Compound  Symmetry  Theory  na(589 nm)  Refractive index along the b axis at 589 nm  Refractive index along the c axis at 589 nm
KBi(SO4)Cl2  P2_12_12_1, No. 19  r2SCAN shifted to the HSE06 gap  1.78  1.83  1.85